With ωB97X-D3(BJ), we obtain for gaseous AsHBr⁻ (singlet, anion of: bromohydridoarsenic) a Hirshfeld charge of the arsenic atom of -0.52 e, a Hirshfeld charge of the hydrogen atom of -0.09 e and a Hirshfeld charge of the bromine atom of -0.39 e.

Calculations on gaseous AsMe3 (name: trimethylarsine) with ωB97X-D3(BJ) yield a Hirshfeld charge of the arsenic atom of 0.16 e and a Hirshfeld charge q(CH3) of each methyl ligand of -0.05 e.